1. Ir (space group Fm-3m), A step (close-packed, with a square microfacet) on the (111) surface, unreconstructed, one layer high, from the vicinal (223) surface with terraces 11.0 Å wide: LDA on rescaled PBEsol geometries (remark: such dipoles came out smaller than the few measured ones) electric dipole moment of one repeat length of step (positive for work function change ΔΦ < 0) 0.127 D
2. hydroxylated MgO(111), with 13.1 bridging OH per nm², after adsorbing 4.4 HF per nm², removal of one surface atom as H2O(g), 0.92 nm² cell: RPBE//r2SCAN+rVV10 (remark: not checked against measurements; a rebuilt layer, which a real surface needn't reach; an upper bound) removal energy at the easiest site found, with any ligands taken from the surface 0.43 eV
3. P21/c ZrO₂ co-doped with 12.5% Y and 6.25% Ge on the cation sublattice, charge-compensated by vacancies on 3.12% of O sites, 0 GPa, Zr₂₆Y₄Ge₂O₆₂ quasirandom supercell, single configuration: r2SCAN+rVV10 (remark: not checked against measurements) computed VBM–CBM gap (counting any defect levels) 3.89 eV
4. cubic Cu (space group Fm3̄m, No. 225), P on Cu's site at the top of the slip by 1/6[11-2] on (111): PBEsol on r2SCAN geometries (remark: not checked against measurements) ΔE_seg (site adjacent to the fault plane, nearest position, negative = segregation favored) -0.138 eV
5. As DB (AsGaIn back-bonded) near Al₂O₃/In₀.₅Ga₀.₅As(001) with As termination, 1.4 Å into the In0.5Ga0.5As from interface 2, the lower As-terminated (001) face of In0.5Ga0.5As against Al2O3, total charge +1, reaction: As-H + H on an anion → bare As + H2: HSE06 hybrid DFT (remark: one path at one site in one model; the bonds that change differ from those named; more than one step, with one saddle converged; not checked against measurements) saddle-point energy referenced to the lone neutral dangling bond, a free H₂ molecule and a hole at the In₀.₅Ga₀.₅As VBM 0.85 eV
6. amorphous In-Ga-Zn oxide (In:Ga:Zn = 1:3:2), O atom (bonded to 2 Ga and 1 Zn at 1.80 to 2.18 Å), defect-free, quenched sample 4: r2SCAN with semicore states (remark: such values missed their lab check; a learned potential made the glass) C_Q(¹⁷O) 3.50 MHz
7. C₂H₂(ads) → 2 CH(ads) on Rh(111) with 23.8 preadsorbed B atoms per nm², periodic surface cell of 1.01 square nanometres: RPBE//rev-vdW-DF2 (remark: the layer has a lower arrangement that the search missed; the surface itself rearranges; counts from the reactant's rearranged layer; the top may be too high, as its layer is in a higher form than the reactant's; the clean surface's value is doubtful) ΔΔE_TS (covered − clean, each vs. gas phase) -0.16 eV
8. gaseous WO2Me⁺, singlet, cation of: methyldioxotungsten: ωB97X-D3(BJ) Hirshfeld charge q(W) 1.24 e, Hirshfeld charge on each O atom -0.18 e, sum of Hirshfeld atomic charges over the CH3 ligand 0.13 e
9. HCl-induced splitting of the Si–N bond in a water-solvated silicon nitride cluster (Si(NH₂)₂F-NHSiH₃), microsolvated by 3 additional H2O, c(preassociated etchant) = 1 mol/L, associative path: PBE0-D3(BJ)/SMD//B3LYP-D4 (remark: this method missed its lab check; probably overstates the barrier, as another protonated group would leave first; ωB97M-V's Si-N barriers are far below those from measured etch rates) effective activation Gibbs energy at 25 °C (maximum rise above the lowest preceding minimum, reactants and off-path minima included) 113.7 kJ/mol, base-10 logarithm of the per-bond Eyring rate in s⁻¹ at 25 °C and a pre-associated etchant concentration of 1 mol L⁻¹ -7.1
10. Sc- and Nb-codoped o-Hf₀.₅Zr₀.₅O₂ (Pca2₁), Sc at 12.5% and Nb at 12.5% of the cation sublattice, unstressed, one Hf₁₂Zr₁₂Sc₄Nb₄O₆₄ SQS, uniform polarization inversion, polar → tetragonal → reversed polar: r2SCAN meta-GGA (remark: the same calculation in r2SCAN+rVV10 missed its lab check; real films switch at far lower fields) Ec,int from the path's maximum slope, forward direction 11.0 MV/cm, intrinsic coercive field for backward switching, from the steepest slope of the energy path 12.5 MV/cm
11. bare amorphous InGaZnO4, Cl atom (bonded to B, and to Zn of the surface) of intact adsorbed BCl3, coverage 0.86 per nm²: r2SCAN ΔSCF on r2SCAN+rVV10 geometries (remark: not checked against measurements; one small patch, and a learned potential made the glass; partly dissociated, with a bond stretched by over 18%; at best metastable, as a reacted form is lower) Cl 2p3/2 binding energy minus that of Cl bonded to B in gaseous BCl₃ -1.72 eV, Cl 2p3/2 initial-state shift vs. B-bound Cl in BCl₃(g) -0.02 eV, core-hole screening part of the Cl 2p3/2 CLS relative to Cl bonded to B in an isolated BCl₃ molecule -1.70 eV
12. a-Si:H (10% H, H₁₂Si₁₀₈ cell), reaction Si-H + H2O → Si-OH + H2 of one molecule with one Si-H bond, at one 1.49 Å bond picked as typical, with the attacked Si bonded to H at 1.49, H at 1.49, Si at 2.34 and Si at 2.36 Å, and the leaving H to 1 Si, at the transition state: r2SCAN+rVV10 (remark: a learned potential made the glass) Bader effective charge of the Si being attacked 1.59 e, Bader charge of the leaving hydrogen -0.55 e, q_Bader(O of the molecule) -1.37 e, partial charge (Bader) on the transferred H 0.49 e